Simulation summary

GeN [Pnnm] by r2SCAN meta-GGA => ε(0) 10.3
ZnLaScCd [No. 216] by vdW-DF2 (remark: doubtful: it includes the strain energy of another functional's geometry) => ΔEf -0.30 eV per atom